| crystal | space group | system | theory | result | observed |
|---|---|---|---|---|---|
| monoclinic NaMnSn3O8 | Cm, monoclinic | - | PBE+U | cell length a 14.69 Å; b lattice parameter 3.236 Å; c lattice constant 10.19 Å; β angle of the conventional unit cell 132.4 ° | - |
| orthorhombic CoNiSi2 | Pmn21, orthorhombic | - | LDA | cell length a 3.122 Å; b lattice parameter 5.133 Å; c lattice constant 5.682 Å; ρ 6.340 g/cm3; mean distance to the closest neighbouring atom 2.239 Å; minimum first-shell coordination distance d_min of Co 2.252 Å | - |
| trigonal LaYSc2O6 | P-3m1, trigonal | - | PBEsol | cell length a 3.644 Å; c lattice constant 12.20 Å; ρ 4.898 g/cm3; mean distance to the closest neighbouring atom 2.102 Å; minimum first-shell coordination distance d_min of O 2.012 Å; first-shell O bond distance (max.) 2.104 Å | - |
| SnGe3S2Se2 | Pm | +1.2% uniaxial strain along [010] | rev-vdW-DF2 | cell length a 4.293 Å; b lattice parameter 3.919 Å; c lattice constant 11.04 Å; ρ 4.994 g/cm3; mean distance to the closest neighbouring atom 2.513 Å; minimum first-shell coordination distance d_min of Ge 2.405 Å | - |
| Ge2S2TeSe | - | nanosheet | LDA | cell length a 3.374 Å; b lattice parameter 6.240 Å; mean distance to the closest neighbouring atom 2.450 Å; z_max − z_min of the atomic positions 3.280 Å; minimum first-shell coordination distance d_min of Ge 2.349 Å; first-shell Ge bond distance (max.) 2.719 Å | - |
| rhombohedral Os4GeSi3 | R3, rhombohedral | - | PBEsol | cell length a 6.736 Å; c lattice constant 8.365 Å; ρ 13.91 g/cm3; mean distance to the closest neighbouring atom 2.393 Å; minimum first-shell coordination distance d_min of Os 2.384 Å; first-shell Os bond distance (max.) 2.949 Å | - |
| delafossite CuInO2 | R-3m | +1% biaxial strain in the (0001) plane | PBE | cell length a 3.381 Å; c lattice constant 17.37 Å; ρ 6.093 g/cm3; mean distance to the closest neighbouring atom 1.939 Å; minimum first-shell coordination distance d_min of In 2.216 Å; first-shell In bond distance (max.) 2.216 Å | unstrained CuInO2 (delafossite, R-3m): a = 3.292, c = 17.388 Å |
| Sn | P4/nmm | +2% uniaxial strain along [001] | PBEsol | cell length a 4.080 Å; c lattice constant 3.166 Å; ρ 7.482 g/cm3; mean distance to the closest neighbouring atom 3.138 Å; minimum first-shell coordination distance d_min of Sn 3.138 Å; first-shell Sn bond distance (max.) 3.166 Å | unstrained Sn (β (white, body-centred tetragonal), I41/amd): density 7.29 g/cm³ |